{"compound": "copper cadmium germanium sulfide(100)", "space_group": "I-42m", "system": "5.5-Å-thick slab", "method": "HSE06", "E_vac − E_VBM [eV]": 6.2}
{"compound": "RhGaSe3", "space_group": "P21/m", "system": "sheet, 3 layers", "method": "r2SCAN+rVV10", "E_vac − E_VBM [eV]": 5.7}
{"compound": "Ca3InN3(0001)", "space_group": "P63/m", "system": "5.0-Å-thick slab", "method": "rMS-RPBEl", "E_vac − E_VBM [eV]": 3.8}
{"compound": "SrCoTeO5(110)", "space_group": "C2/c", "system": "10.4-Å-thick slab", "method": "r2SCAN", "E_vac − E_VBM [eV]": 4.4}